Formula  Space group  System  Method  Remark  Result
CSe2 (carbon diselenide)  P4_2/mnm  pressure: 3 GPa  DFT (r2SCAN)  doubtful  m_h* (harmonic average over directions) 0.573 m_e
cubic perovskite barium zirconate  -  -  DFT (r2SCAN)  doubtful  m_h* (harmonic average over directions) 1.270 m_e
CdZnTe2  P-4m2  under uniaxial strain of +3% in the [110] direction  DFT (PBEsol)  -  m_h* (harmonic average over directions) 0.151 m_e; median optical transition energy 4.059 eV; strain energy 2.730 meV per atom; uniaxial stress (tension positive) 1.013 GPa
RbVOBr4  C2  -  r²SCAN+D3(BJ)  -  m_h* (harmonic average over directions) 4.183 m_e
SrCa3Po4  Pm-3m  -  vdW-DF-C09  -  m_h* (harmonic average over directions) 0.224 m_e; G_H 22.78 GPa; aggregate Young's modulus Y (VRH) 56.74 GPa; elastic stiffness coefficient c11 90.38 GPa; elastic stiffness coefficient c12 10.47 GPa
C2H2N4O12  P2_1/c  biaxially strained by -1.2% in the (010) plane  DFT (r2SCAN)  -  m_h* (harmonic average over directions) 3.543 m_e
C2N4O4S3  C2/c  pressure: 1.5 GPa  rVV10  -  m_h* (harmonic average over directions) 2.797 m_e
GeAsS3  C2/m  -  r²SCAN+rVV10  -  m_h* (harmonic average over directions) 1.059 m_e; median optical transition energy 4.286 eV
AlAsO4 (aluminum arsenate)  Cmcm  -  BLYP  doubtful  m_h* (harmonic average over directions) 2.970 m_e
Hf2ZrS4Se2  P-3m1  -  r²SCAN+D3(BJ)  -  m_h* (harmonic average over directions) 0.274 m_e
H4CoO2F2  C2/m  -  rev-vdW-DF2  doubtful  m_h* (harmonic average over directions) 6.816 m_e
Zn4S2SeTe  P3m1  under uniaxial strain of -2% in the [0001] direction  rev-vdW-DF2  doubtful: the gap is so narrow that the bands may be inverted  m_h* (harmonic average over directions) 0.265 m_e
monoclinic benzene (C6H6)  P2_1/c  pressure: 1.5 GPa  DFT (LDA)  doubtful  m_h* (harmonic average over directions) 1.918 m_e
C26H18Se2  P-1  -  r²SCAN+rVV10  doubtful  m_h* (harmonic average over directions) 3.945 m_e
LaCdPS  R-3m  +5.4% shear deformation between [0001] and [1-100]  DFT (PBEsol)  -  m_h* (harmonic average over directions) 0.579 m_e; strain energy 6.828 meV per atom; shear stress σ_s 1.696 GPa
HfPtS4  P2/m  -  vdW-DF-C09  -  m_h* (harmonic average over directions) 0.656 m_e
Mg2Zn3O5  Imm2  biaxially strained by -3% in the (001) plane  DFT (r2SCAN)  doubtful  m_h* (harmonic average over directions) 0.930 m_e
Li2PbNb2O7  I4/mmm  -  SCAN  -  m_h* (harmonic average over directions) 1.144 m_e
LuInCu2Te4  P2/m  -  mBJ  -  m_h* (harmonic average over directions) 0.378 m_e
Cs3K2AuP2  R-3m  -  DFT (PBEsol)  doubtful  m_h* (harmonic average over directions) 0.989 m_e
SbGaO2S  P4mm  -  DFT (LDA)  -  m_h* (harmonic average over directions) 0.523 m_e; G_H 41.31 GPa; aggregate Young's modulus Y (VRH) 110.4 GPa; elastic stiffness coefficient c11 197.4 GPa; elastic stiffness coefficient c12 133.5 GPa
GaAl7P2As6  Pm  -2% biaxial strain in the (100) plane  TASK  -  m_h* (harmonic average over directions) 0.321 m_e
SrB2O3F2  P31m  -  rev-vdW-DF2  doubtful  m_h* (harmonic average over directions) 1.812 m_e
Si3GeS8  I-42m  -  rev-vdW-DF2  -  m_h* (harmonic average over directions) 0.950 m_e
Sn6H16O4P2  P-1  biaxially strained by +1.5% in the (100) plane  DFT (r2SCAN)  -  m_h* (harmonic average over directions) 1.361 m_e
C8H8OSe2  P-1  -  rVV10  -  m_h* (harmonic average over directions) 2.293 m_e; G_H 4.72 GPa; aggregate Young's modulus Y (VRH) 12.72 GPa; Poisson's ratio (Voigt–Reuss–Hill average) 0.349
Cd2PtO4  Cmmm  -  BEEF-vdW  doubtful  m_h* (harmonic average over directions) 1.136 m_e
Pb3BeS4  P4/mmm  -  DFT (r2SCAN)  -  m_h* (harmonic average over directions) 0.259 m_e
Mg4SnSe2Te3  R3m  -  DFT (r2SCAN)  doubtful: the gap is so narrow that the bands may be inverted  m_h* (harmonic average over directions) 0.484 m_e
La2SiBr2  R-3m  -  DFT (LDA)  doubtful  m_h* (harmonic average over directions) 0.879 m_e
C4Cl3CoO4Ge  R3  pressure: 1 GPa  rev-vdW-DF2  doubtful  m_h* (harmonic average over directions) 6.853 m_e
C6H3I3  P212121  at 3 GPa  mTASK  -  m_h* (harmonic average over directions) 1.261 m_e